{"formula": "non-crystalline Ge45Se37Si18", "xc": "r2SCAN with HSE06's shift", "remark": "a learned potential made the glass", "refractive index at 1550 nm": 3.543}
{"formula": "non-crystalline Si0.86Al0.14O1.22N0.47", "xc": "a learned potential", "ρ_mass [g/cc]": 2.574, "total atom concentration [atoms/nm³]": 77.188, "mean cation co-ordination number": 4.010}
{"formula": "non-crystalline Te51Sb40Ge9", "xc": "r2SCAN with HSE06's shift", "remark": "a learned potential made the glass", "refractive index at 1550 nm": 5.368}
{"formula": "amorphous Si37Sr35Al19Ti9 oxide", "xc": "DFT-r2SCAN", "remark": "a learned potential made the glass", "formation energy E_f [eV atom⁻¹]": -3.160}